Calculated properties

Task: estimate the PBEsol+DMFT result for Ti2Ir2SiGe [P-6m2, no. 187].
Answer: max. long-lived d moment (PM state) 0.188 μB, max. instantaneous d moment 1.614 μB and mass enhancement factor 1.163

Task: estimate the optB86b-vdW result for CuAgAl2O4 [R-3m] (1 + 1 superlattice) (remark: doubtful: it includes the strain energy of another functional's geometry).
Answer: enthalpy of formation -2.23 eV/atom

Q: What does PET-MAD-S 1.6 (machine-learned potential) give for Zr2Al [Cmcm, no. 63]?
A: The cell volume per atom is 20.6 Å3/atom.

Task: estimate the DFT-PBEsol result for Fe2In [P-3m1, no. 164].
Answer: enthalpy of formation 0.19 eV/atom

Q: What does SG4 give for MgCd2Al [Cmcm, no. 63] (remark: doubtful: it includes the strain energy of another functional's geometry)?
A: The enthalpy of formation is 0.02 eV/atom.

Task: estimate the DFT-PBEsol result for Ti4Fe2IrRh [P4/mmm, no. 123] (superlattice with a 1 + 1 repeat).
Answer: cell volume per atom 13.6 Å3/atom

Q: What does DFT-HSE06 give for UAsS [P4/nmm] (remark: doubtful: it includes the strain energy of another functional's geometry)?
A: The enthalpy of formation is -1.54 eV/atom.

Task: estimate the DFT-PBEsol result for TaPdPtNi [P4/nmm, no. 129] (superlattice with a 1 + 1 repeat).
Answer: cell volume per atom 14.1 Å3/atom

Task: estimate the DFT-HSE06 result for Al2S2Te [I4_1md, no. 109].
Answer: median optical transition energy 6.907 eV

Task: estimate the MACE-MPA-0+D3(BJ) (machine-learned potential) result for a sheet of zinc metastannate (bilayer, 0° twist, O atop Zn).
Answer: bilayer binding energy 0.473 J/m2

Q: What does rev-vdW-DF2 give for SnTeSe [P-3m1, no. 164] (superlattice with a 4 + 4 repeat)?
A: The D_calc is 6.460 g/cc, the mean nearest-neighbor separation is 2.912 Å, the lattice constant a is 4.113 Å, the lattice parameter c is 22.83 Å, the average nearest-neighbor distance around Se (CN = 3) is 2.831 Å and the average nearest-neighbor distance around Te (CN = 3) is 3.027 Å.

Task: estimate the DFT-HSE06 result for a sheet of Mn2Ga2Se5 (remark: not the ground state).
Answer: maximum local spin moment 4.595 μB

Q: What does DFT-PBEsol give for Cr2Ru5Rh5 [Pmma] (2 + 2 superlattice)?
A: The calculated bandgap energy is 0.00 eV.

Task: estimate the HSE06+D3 result for a sheet of Po2Bi2S.
Answer: valence band maximum below the vacuum level 5.24 eV

Task: estimate the PET-OMAD-S (machine-learned potential) result for Cs2Zn2AsP [P-3m1, no. 164] (superlattice with a 2 + 2 repeat).
Answer: G_H 23.87 GPa, modulus of elasticity (Hill average) 57.83 GPa, polycrystalline Poisson's ratio ν (Hill average) 0.211, longitudinal sound speed in the polycrystalline material 3.664 km s⁻¹, polycrystalline transverse sound velocity 2.217 km s⁻¹ and elastic Debye temperature θ_D 238.5 K

Task: estimate the DFT-PBEsol result for Fe2Co4ZnSi [P4/nmm] (2 + 2 superlattice).
Answer: net magnetization 1.25 μ_B/atom

Q: What does r2SCAN-L give for TiB [Cmcm]?
A: The DOS near E_F (about ±0.4 eV) is 0.552 states/eV per atom.

Q: What does DFT-r2SCAN give for BaSrCaMg [Pm] (2 + 2 superlattice)?
A: The cell volume per atom is 45.8 Å3/atom.

Task: estimate the GFN1-xTB (tight binding) result for Ti2SeS [P-6m2, no. 187] (superlattice with a 1 + 1 repeat).
Answer: DOS near E_F (about ±0.4 eV) 3.191 states/eV per atom

Task: estimate the PET-OMat-S (machine-learned potential) result for BaSrAg4Al2 [Amm2, no. 38] (superlattice with a 1 + 1 repeat).
Answer: enthalpy of formation -0.23 eV/atom

Task: estimate the DFT-r2SCAN result for HgAsP [R3m, no. 160] (remark: doubtful: it includes the strain energy of another functional's geometry).
Answer: enthalpy of formation 0.06 eV/atom

Task: estimate the DFT-HSE06 result for ZrTiGe2O8 [P2/c, no. 13] (superlattice with a 2 + 2 repeat).
Answer: enthalpy of formation -2.52 eV/atom

Q: What does DFT-PBEsol give for tetragonal LaC2 [I4/mmm]?
A: The DOS near E_F (about ±0.4 eV) is 0.325 states/eV per atom.

Task: estimate the OFR2 result for HfZrTi2Te8 [P2_1/m, no. 11] (superlattice with a 2 + 2 repeat) (remark: doubtful: it includes the strain energy of another functional's geometry).
Answer: enthalpy of formation -0.86 eV/atom

Task: estimate the DFT-r2SCAN result for CaPd2SnSi [I4mm, no. 107].
Answer: cell volume per atom 19.9 Å3/atom

Task: estimate the DFT (LDA) result for rutile tungsten dioxide.
Answer: DOS near E_F (about ±0.4 eV) 0.304 states/eV per atom

Q: What does DFT-PBEsol give for YCo3Ni2 [P6/mmm, no. 191]?
A: The cell volume per atom is 13.1 Å3/atom.

Q: What does PET-OMAD-S (machine-learned potential) give for Ba2MgCu3Sb2P2 [Pm] (2 + 2 superlattice)?
A: The enthalpy of formation is -0.57 eV/atom.

Q: What does LAK give for lutetium [P6_3/mmc, no. 194]?
A: The DOS near E_F (about ±0.4 eV) is 1.440 states/eV per atom.

Q: What does DFT-PBEsol give for ZrTiMn2Co2Ga2 [P-4m2, no. 115] (superlattice with a 2 + 2 repeat)?
A: The cell volume per atom is 12.9 Å3/atom.

Q: What does r2SCAN+SOC give for Cr4AlGa [P4/mmm, no. 123] (superlattice with a 1 + 1 repeat) (remark: doubtful)?
A: The DOS near E_F (about ±0.4 eV) is 0.860 states/eV per atom, the maximum local spin moment is 0.460 μB and the maximum magnitude of the site-projected orbital moment is 0.003 μB.

Q: What does DFT-r2SCAN give for Ba2AlGaSn2H2 [P3m1, no. 156] (superlattice with a 2 + 2 repeat)?
A: The cell volume per atom is 24.3 Å3/atom.